Computed values

Compound; Space group; Case; Functional; Calculated band gap [eV]; lab value
cubic AlAs; -; -0.75% biaxial strain in the (110) plane; GW (G₀W₀@HSE06); 2.26; unstrained AlAs (F-43m): band gap 2.16 eV (approximate)
Si2C; I-4m2, tetragonal; on the lattice of Ge2C; HSE06; 0.77; -
Rb2NaAgTiS4; C222, orthorhombic; on the lattice of Rb2NaAgTiSe4; DD-r2SCANH; 4.11; -
NiCu2Zn3; P4/mmm, tetragonal; -; HSE06; 0.00; -
Cs4RbCuO2S; P4/mmm; -; r2SCAN+D4; 1.13; -
SrCaCl4; P4/mmm, tetragonal; -; evGW@r2SCAN; 8.47; -
NbVAu2; P4/mmm, tetragonal; -; HSE03; 0.00; -
Y2O2Te; I4/mmm, tetragonal; -1.6% biaxial strain in the (110) plane; WC; 1.06; -
In2GaF5; I4mm, tetragonal; +1% uniaxial strain along [110]; GW (G₀W₀@r2SCAN); 4.84; -
zinc-blende GaSb; F-43m; +2% biaxial strain in the (001) plane; r2SCAN+D4; 0.17; unstrained GaSb (F-43m): band gap 0.67 eV (298 K)
Sc4S4TeSe; C2/m; -; HISS+SOC; 2.39; -
InAl3As2Sb2; R3m, rhombohedral; +3% biaxial strain in the (0001) plane; PBEsol; 0.35; -